| compound | space group | case | method | remark | result |
|---|---|---|---|---|---|
| Ir (iridium) | Fm-3m, #225 | interstitial C paired with Al substituting for Ir, 108-atom host supercell | r²SCAN | not checked against measurements; the interaction reaches far, so further shells and periodic images may matter | binding energy of the lowest-energy configuration found (positive = attractive) 0.172 eV |
| single-atom Sb on a suspended graphene sheet with a 4N-substituted divacancy rim | - | - | HSE06+rVV10 on r²SCAN+rVV10 geometries | the same calculation in r2SCAN+rVV10 missed its lab check | E$_{sheet}$ + E$_{free}$ atom − E$_{sheet}$+atom at the most stable site 3.62 eV; penetration transition-state energy vs. free atom -0.09 eV; most favorable site energy, adatom on the perfect sheet as reference -3.43 eV; energy at the top of the pass-through path measured from the adatom state on the pristine monolayer 0.10 eV |
| Ni single atom on suspended monolayer h-BN with a single V_B defect | - | - | rev-vdW-DF2 on r²SCAN+rVV10 geometries | the same calculation in r2SCAN+rVV10 missed its lab check | E$_{sheet}$ + E$_{free}$ atom − E$_{sheet}$+atom at the most stable site 8.08 eV; penetration transition-state energy vs. free atom -7.22 eV; most favorable site energy, adatom on the perfect sheet as reference -6.97 eV; energy at the top of the pass-through path measured from the adatom state on the pristine monolayer -6.11 eV |
| Bi adatom on a free-standing h-BN monolayer with a 21.8° 5-7 grain boundary with N-N bonds | - | - | HSE06+rVV10 on r²SCAN+rVV10 geometries | the same calculation in r2SCAN+rVV10 missed its lab check | E$_{sheet}$ + E$_{free}$ atom − E$_{sheet}$+atom at the most stable site 0.23 eV; penetration transition-state energy vs. free atom 5.36 eV; most favorable site energy, adatom on the perfect sheet as reference -0.05 eV; energy at the top of the pass-through path measured from the adatom state on the pristine monolayer 5.54 eV |
| Al (aluminium) | Fm-3m, #225 | complex of two manganese atoms replacing two aluminum atoms, supercell size 108 sites, actual separation 4.87 Å, lattice-site separation 4.88 Å, 2 shared neighboring host atoms, ↑↓ spin configuration | PBEsol on rescaled r²SCAN geometries | the same calculation in r2SCAN missed its lab check on indium's pairs in Cu and Ag; takes r2SCAN's k-mesh correction, which is too large for this functional; may not be converged with the k-mesh | binding energy of the complex (positive if association is favoured) 0.081 eV |
| single Re atom on free-standing monolayer 1H-MoS$_{2}$ with one S of the top layer substituted by O | - | - | r²SCAN+rVV10 | this method missed its lab check; a second code binds it more weakly | E$_{sheet}$ + E$_{free}$ atom − E$_{sheet}$+atom at the most stable site 3.47 eV; penetration transition-state energy vs. free atom -0.27 eV |
| one Cr atom on a free-standing octahedral (1T) HfS$_{2}$ monolayer missing one S atom from its upper face | - | - | HSE06+rVV10 on r²SCAN+rVV10 geometries | the same calculation in r2SCAN+rVV10 missed its lab check | E$_{sheet}$ + E$_{free}$ atom − E$_{sheet}$+atom at the most stable site 2.55 eV; penetration transition-state energy vs. free atom -0.27 eV; most favorable site energy, adatom on the perfect sheet as reference -0.37 eV; energy at the top of the pass-through path measured from the adatom state on the pristine monolayer 1.92 eV |
| single Au adatom on suspended graphene with a 555-777 divacancy (3 pentagons, 3 heptagons) | - | - | RPBE on r²SCAN+rVV10 geometries | the same calculation in r2SCAN+rVV10 missed its lab check | E$_{sheet}$ + E$_{free}$ atom − E$_{sheet}$+atom at the most stable site 0.62 eV; penetration transition-state energy vs. free atom 4.51 eV; most favorable site energy, adatom on the perfect sheet as reference -0.83 eV; energy at the top of the pass-through path measured from the adatom state on the pristine monolayer 4.30 eV |
| W single atom + V_Se(top) in free-standing InSe monolayer | - | - | r²SCAN+rVV10 | this method missed its lab check | E$_{sheet}$ + E$_{free}$ atom − E$_{sheet}$+atom at the most stable site 5.64 eV; energy change on moving one W atom from the bulk to its most stable site 2.72 eV; most favorable site energy, adatom on the perfect sheet as reference -4.42 eV |
| K/1H-WS$_{2}$ monolayer with one upper-face S monovacancy (one K atom, no substrate) | - | - | RPBE on r²SCAN+rVV10 geometries | the same calculation in r2SCAN+rVV10 missed its lab check | E$_{sheet}$ + E$_{free}$ atom − E$_{sheet}$+atom at the most stable site 1.91 eV; penetration transition-state energy vs. free atom 9.48 eV; most favorable site energy, adatom on the perfect sheet as reference -1.17 eV; energy at the top of the pass-through path measured from the adatom state on the pristine monolayer 10.23 eV |
| Cs single atom on defective free-standing 1H-WS$_{2}$ monolayer with one missing W atom | - | - | r²SCAN+rVV10 | this method missed its lab check | E$_{sheet}$ + E$_{free}$ atom − E$_{sheet}$+atom at the most stable site 3.59 eV; penetration transition-state energy vs. free atom 2.64 eV; energy change on moving one Cs atom from the bulk to its most stable site -2.81 eV; transition-state energy for passing through the sheet, relative to bulk Cs 3.42 eV; most favorable site energy, adatom on the perfect sheet as reference -1.90 eV; energy at the top of the pass-through path measured from the adatom state on the pristine monolayer 4.33 eV |
| Cu | Fm-3m | Ru-H pair (Ru on Cu's site and interstitial H), 108-site supercell, 3.20 Å apart, sharing 3 host neighbours, H beside 6 Cu | RPBE on rescaled r²SCAN geometries | not checked against measurements | binding energy of the complex (positive if association is favoured) -0.057 eV |
| single Na adatom on freestanding graphene with a trivacancy (V3) | - | - | HSE06+rVV10 on r²SCAN+rVV10 geometries | the same calculation in r2SCAN+rVV10 missed its lab check | E$_{sheet}$ + E$_{free}$ atom − E$_{sheet}$+atom at the most stable site 2.44 eV; penetration transition-state energy vs. free atom -0.49 eV; most favorable site energy, adatom on the perfect sheet as reference -1.64 eV; energy at the top of the pass-through path measured from the adatom state on the pristine monolayer 0.30 eV |
| CuAl$_{2}$ (copper dialuminide) | I4/mcm, #140 | N_i–N_i defect pair, structure: θ phase, supercell: 96 sites, pair distance: 2.69 Å, shared host neighbors: 2, Al neighbors of each N: 4 | r²SCAN | not checked against measurements | binding energy of the complex (positive if association is favoured) -0.285 eV |
| one cobalt atom on an unsupported 1T-ZrS$_{2}$ monolayer with two sulfur vacancies, one on each side, at the closest possible distance | - | - | r²SCAN+rVV10 | this method missed its lab check; the empty opening is metastable | E$_{sheet}$ + E$_{free}$ atom − E$_{sheet}$+atom at the most stable site 4.56 eV; penetration transition-state energy vs. free atom -2.88 eV; energy change on moving one Co atom from the bulk to its most stable site 0.34 eV; transition-state energy for passing through the sheet, relative to bulk Co 2.01 eV; most favorable site energy, adatom on the perfect sheet as reference -0.76 eV; energy at the top of the pass-through path measured from the adatom state on the pristine monolayer 0.92 eV |
| one titanium atom on an unsupported 1T-HfS$_{2}$ monolayer with two sulfur vacancies, one on each side, at the closest possible distance | - | - | RPBE on r²SCAN+rVV10 geometries | the same calculation in r2SCAN+rVV10 missed its lab check | E$_{sheet}$ + E$_{free}$ atom − E$_{sheet}$+atom at the most stable site 4.52 eV; most favorable site energy, adatom on the perfect sheet as reference -0.45 eV |
| single Y atom on unsupported graphene with one V_C point defect | - | - | r²SCAN+rVV10 | this method missed its lab check | E$_{sheet}$ + E$_{free}$ atom − E$_{sheet}$+atom at the most stable site 6.32 eV; penetration transition-state energy vs. free atom -0.96 eV; energy change on moving one Y atom from the bulk to its most stable site -1.98 eV; transition-state energy for passing through the sheet, relative to bulk Y 3.37 eV; most favorable site energy, adatom on the perfect sheet as reference -4.57 eV; energy at the top of the pass-through path measured from the adatom state on the pristine monolayer 0.79 eV |
| single Ca atom on a freestanding h-BN monolayer with a tetravacancy made by removing one boron atom and its three nearest neighbours | - | - | RPBE on r²SCAN+rVV10 geometries | the same calculation in r2SCAN+rVV10 missed its lab check | E$_{sheet}$ + E$_{free}$ atom − E$_{sheet}$+atom at the most stable site 0.64 eV; penetration transition-state energy vs. free atom -0.09 eV; most favorable site energy, adatom on the perfect sheet as reference -0.74 eV; energy at the top of the pass-through path measured from the adatom state on the pristine monolayer -0.18 eV |
| Li/1H-MoSe$_{2}$ monolayer with one upper-face Se monovacancy (one Li atom, no substrate) | - | - | r²SCAN+rVV10 | this method missed its lab check | E$_{sheet}$ + E$_{free}$ atom − E$_{sheet}$+atom at the most stable site 2.63 eV; energy change on moving one Li atom from the bulk to its most stable site -1.01 eV; most favorable site energy, adatom on the perfect sheet as reference -1.03 eV |
| single-atom Ga on a suspended graphene sheet with a 4O-substituted divacancy rim | - | - | r²SCAN+rVV10 | this method missed its lab check | E$_{sheet}$ + E$_{free}$ atom − E$_{sheet}$+atom at the most stable site 1.26 eV; penetration transition-state energy vs. free atom 0.38 eV; energy change on moving one Ga atom from the bulk to its most stable site 1.78 eV; transition-state energy for passing through the sheet, relative to bulk Ga 3.42 eV; most favorable site energy, adatom on the perfect sheet as reference -0.27 eV; energy at the top of the pass-through path measured from the adatom state on the pristine monolayer 1.37 eV |
| In single atom + V_S(top) in free-standing GaS monolayer | - | - | r²SCAN+rVV10 | this method missed its lab check | E$_{sheet}$ + E$_{free}$ atom − E$_{sheet}$+atom at the most stable site 1.90 eV; penetration transition-state energy vs. free atom 0.94 eV; energy change on moving one In atom from the bulk to its most stable site 0.74 eV; transition-state energy for passing through the sheet, relative to bulk In 3.58 eV; most favorable site energy, adatom on the perfect sheet as reference -1.10 eV; energy at the top of the pass-through path measured from the adatom state on the pristine monolayer 1.74 eV |
| free-standing monolayer h-BN with a four-atom hole (one N and its three neighbours) whose 6 rim atoms are O-substituted, plus one adsorbed Cs atom | - | - | RPBE on r²SCAN+rVV10 geometries | the same calculation in r2SCAN+rVV10 missed its lab check | E$_{sheet}$ + E$_{free}$ atom − E$_{sheet}$+atom at the most stable site 0.26 eV; penetration transition-state energy vs. free atom 1.80 eV; most favorable site energy, adatom on the perfect sheet as reference -0.35 eV; energy at the top of the pass-through path measured from the adatom state on the pristine monolayer 1.70 eV |
| single Li adatom on freestanding graphene with a trivacancy (V3) | - | - | RPBE on r²SCAN+rVV10 geometries | the same calculation in r2SCAN+rVV10 missed its lab check | E$_{sheet}$ + E$_{free}$ atom − E$_{sheet}$+atom at the most stable site 2.96 eV; penetration transition-state energy vs. free atom -2.47 eV; most favorable site energy, adatom on the perfect sheet as reference -1.93 eV; energy at the top of the pass-through path measured from the adatom state on the pristine monolayer -1.44 eV |
| one Ca atom on free-standing pristine monolayer 1T-PtSe2 | - | - | r²SCAN+rVV10 | this method missed its lab check | E$_{sheet}$ + E$_{free}$ atom − E$_{sheet}$+atom at the most stable site 2.90 eV; energy change on moving one Ca atom from the bulk to its most stable site -0.66 eV |
| one Ir atom on free-standing graphene with a divacancy | - | - | RPBE on r²SCAN+rVV10 geometries | the same calculation in r2SCAN+rVV10 missed its lab check | E$_{sheet}$ + E$_{free}$ atom − E$_{sheet}$+atom at the most stable site 7.09 eV; penetration transition-state energy vs. free atom -6.13 eV; most favorable site energy, adatom on the perfect sheet as reference -6.44 eV; energy at the top of the pass-through path measured from the adatom state on the pristine monolayer -5.48 eV |
| single K atom on a freestanding h-BN monolayer with a tetravacancy made by removing one boron atom and its three nearest neighbours | - | - | r²SCAN+rVV10 | this method missed its lab check | E$_{sheet}$ + E$_{free}$ atom − E$_{sheet}$+atom at the most stable site 0.89 eV; penetration transition-state energy vs. free atom 1.74 eV; energy change on moving one K atom from the bulk to its most stable site 0.03 eV; transition-state energy for passing through the sheet, relative to bulk K 2.66 eV; most favorable site energy, adatom on the perfect sheet as reference -0.70 eV; energy at the top of the pass-through path measured from the adatom state on the pristine monolayer 1.93 eV |
| single Rh adatom on free-standing pristine graphene under 6% biaxial tensile strain | - | - | HSE06+rVV10 on r²SCAN+rVV10 geometries | the same calculation in r2SCAN+rVV10 missed its lab check | E$_{sheet}$ + E$_{free}$ atom − E$_{sheet}$+atom at the most stable site 1.89 eV; penetration transition-state energy vs. free atom 2.03 eV |
| Y single atom + V_S(top) in free-standing GaS monolayer | - | - | HSE06+rVV10 on r²SCAN+rVV10 geometries | the same calculation in r2SCAN+rVV10 missed its lab check; may not be converged; a lower state that displaces an atom of the sheet isn't counted | E$_{sheet}$ + E$_{free}$ atom − E$_{sheet}$+atom at the most stable site 4.15 eV; most favorable site energy, adatom on the perfect sheet as reference -2.46 eV |
| Fe single atom + V_S(top) in free-standing GaS monolayer | - | - | r²SCAN+rVV10 | this method missed its lab check | E$_{sheet}$ + E$_{free}$ atom − E$_{sheet}$+atom at the most stable site 4.38 eV; penetration transition-state energy vs. free atom -1.37 eV; energy change on moving one Fe atom from the bulk to its most stable site 0.50 eV; transition-state energy for passing through the sheet, relative to bulk Fe 3.52 eV; most favorable site energy, adatom on the perfect sheet as reference -3.68 eV; energy at the top of the pass-through path measured from the adatom state on the pristine monolayer -0.66 eV |
| Sc single atom on defective free-standing 1H-MoSe$_{2}$ monolayer with one missing Mo atom | - | - | r²SCAN+rVV10 | this method missed its lab check | E$_{sheet}$ + E$_{free}$ atom − E$_{sheet}$+atom at the most stable site 10.52 eV; energy change on moving one Sc atom from the bulk to its most stable site -6.32 eV; most favorable site energy, adatom on the perfect sheet as reference -8.52 eV |
| one Ru atom on free-standing graphene with a divacancy whose 4 rim atoms each carry one H | - | - | rev-vdW-DF2 on r²SCAN+rVV10 geometries | the same calculation in r2SCAN+rVV10 missed its lab check; a lower state that displaces an atom of the sheet isn't counted | E$_{sheet}$ + E$_{free}$ atom − E$_{sheet}$+atom at the most stable site 3.91 eV; most favorable site energy, adatom on the perfect sheet as reference -2.08 eV |
| Al/1H-TaS$_{2}$ free-standing monolayer with one S2 double vacancy, both S atoms of a column removed (one Al atom) | - | - | RPBE on rev-vdW-DF2 geometries | the same calculation in r2SCAN+rVV10 missed its lab check | E$_{sheet}$ + E$_{free}$ atom − E$_{sheet}$+atom at the most stable site 3.21 eV; penetration transition-state energy vs. free atom -1.31 eV; most favorable site energy, adatom on the perfect sheet as reference -0.30 eV; energy at the top of the pass-through path measured from the adatom state on the pristine monolayer 1.60 eV |